| Compound | Space group | Functional | Remark | E$_{form}$ [eV atom⁻¹] |
|---|---|---|---|---|
| Ba$_{2}$Ag$_{2}$SeTeH$_{2}$ | P4mm, no. 99 | SCAN | doubtful: it includes the strain energy of another functional's geometry | -0.89 |